Q: What does HSEsol give for the (101) face of AlN2Sc (P4/nmm) (11.5 Å slab)?
A: The E_vac − E_VBM is 3.45 eV.

Q: What does PET-OMat-S (machine-learned potential) give for the (001) face of C3Mo2Sc2 (C2/m) (5.2 Å slab)?
A: The E_surf is 1.80 J m-2.

Task: estimate the r2SCAN result for the (10-10) face of As2CuZr6 (P-62m) (6.4 Å slab).
Answer: work function 3.67 eV

Task: estimate the SCAN+rVV10 result for the (100) face of Cd6SSe4Te (C2) (19.4 Å slab).
Answer: theoretical VBM–CBM gap 1.28 eV

Q: What does PET-OMat-S (machine-learned potential) give for La3Pt2Ge4 (C2/m)?
A: The bulk modulus is 81 GPa.

Task: estimate the HISS result for HfS6Se2Sn3 (Pm).
Answer: theoretical width of the largest electronic gap close to EF 0.740 eV and theoretical energy separation between the highest filled and lowest empty states 0.740 eV

Q: What does PBEsol give for Hf2Zr3Al (Amm2)?
A: The E_form is -0.13 eV atom⁻¹.

Task: estimate the SCAN+rVV10 result for the V_Se^0 defect in Mo3S7SeTa (P3m1) (48-site supercell, all Δμ = 0 relative to the elemental phases) (remark: doubtful: it includes the strain energy of another functional's geometry).
Answer: E_f 2.85 eV